PET-OMAD-S (machine-learned potential) predicts that GaYN2 [P3m1] has a lowest q = 0 optical phonon frequency ν_opt (minus sign if imaginary) of 118.5 cm^-1.
SevenNet-0 (machine-learned potential) predicts that SnInCu2Pd2 [I4mm] has a lowest q = 0 optical phonon frequency ν_opt (minus sign if imaginary) of 55.70 cm^-1.
MACE-MPA-0 (machine-learned potential) predicts that ordered In0.2Ga0.8As0.4Sb0.6 [I-4m2] has a lowest q = 0 optical phonon frequency ν_opt (minus sign if imaginary) of 39.84 cm^-1.
Stillinger-Weber (force field) gives ordered Hg0.2Zn0.8Te [I-4m2] a lowest q = 0 optical phonon frequency ν_opt (minus sign if imaginary) of 35.97 cm^-1.
PET-MAD-S 1.6 (machine-learned potential) gives LaYBiTe [R3m] a lowest q = 0 optical phonon frequency ν_opt (minus sign if imaginary) of 89.14 cm^-1.
PET-OMat-S (machine-learned potential) predicts that Zn2HgSe3 [Cc] has a lowest q = 0 optical phonon frequency ν_opt (minus sign if imaginary) of 30.27 cm^-1.
EAM (force field) predicts that CuPdZrMg [F-43m] has a lowest q = 0 optical phonon frequency ν_opt (minus sign if imaginary) of 147.4 cm^-1.
PET-OMAD-S (machine-learned potential) gives Ga2ZnAg4Ca [R-3m] a lowest q = 0 optical phonon frequency ν_opt (minus sign if imaginary) of 39.74 cm^-1.
PET-OMat-S (machine-learned potential) gives In3B2PAs4 [Imm2] a lowest q = 0 optical phonon frequency ν_opt (minus sign if imaginary) of 29.54 cm^-1.
PBEsol predicts that Mn2Te3 [P63/mcm] has a lowest q = 0 optical phonon frequency ν_opt (minus sign if imaginary) of 72.80 cm^-1.
EAM (force field) predicts that Mo3Ta4 [R-3m] has a lowest q = 0 optical phonon frequency ν_opt (minus sign if imaginary) of 99.81 cm^-1.
MACE-MPA-0 (machine-learned potential) predicts that RhLaBa2O6 [Fm-3m] has a lowest q = 0 optical phonon frequency ν_opt (minus sign if imaginary) of -88.54 cm^-1.
PBEsol gives ordered Sn0.4Ge0.6Se0.2Te0.8 [R3m] a lowest q = 0 optical phonon frequency ν_opt (minus sign if imaginary) of 38.49 cm^-1.
PBEsol gives Ni4Cu3Zn [I4/mmm] a lowest q = 0 optical phonon frequency ν_opt (minus sign if imaginary) of 111.3 cm^-1.
MACE-MPA-0 (machine-learned potential) predicts that SrRhAs [P213] has a lowest q = 0 optical phonon frequency ν_opt (minus sign if imaginary) of 41.54 cm^-1.
PBEsol predicts that Co3Hf2Ge [P6_3/mmc] has a lowest q = 0 optical phonon frequency ν_opt (minus sign if imaginary) of 54.26 cm^-1.